formula, space group, system, method, remark, result
3C-SiC, -, "Cu on the C site (Cu_C), neutral, 3 unpaired electrons", PBEsol (partly with r²SCAN force constants) + T-matrix and Boltzmann transport, "the same calculation in r2SCAN missed its lab check; leaves out scattering by the defect's spin or reorientation; may not be converged in the phonon mesh; rough, as it's largely extrapolated to long waves; from a small supercell, whose images affect the defect strongly", lattice part of the thermal conductivity at 300 K with 1 × 10²¹ defects per cm³ 67.3 W m-1 K-1
rhombohedral ZnInGaO4, R3m, "Si on the Ga site (Si_Ga), ordered model, charge +1, no free-carrier scattering, 1e20 defects/cm³", PBEsol (partly with r²SCAN force constants) + T-matrix and Boltzmann transport, "the same calculation in r2SCAN missed its lab check on dopants that give free carriers; the defect's scattering is probably a little low; the real, disordered material conducts heat much less well", c-axis lattice thermal conductivity κL at 300 K 16.1 W m-1 K-1